ωB97X-D3(BJ) gives gaseous TiPhCl3⁻ (doublet, anion of: trichloro(phenyl)titanium) a Hirshfeld charge on the Ti atom of 0.32 e, a Hirshfeld charge on the phenyl ligand of -0.38 e, a least positive Hirshfeld charge on one Cl atom of -0.32 e, a most positive Hirshfeld charge on one Cl atom of -0.29 e, a Hirshfeld spin population on the Ti atom of 0.89 and a Hirshfeld spin population on the phenyl ligand of 0.04.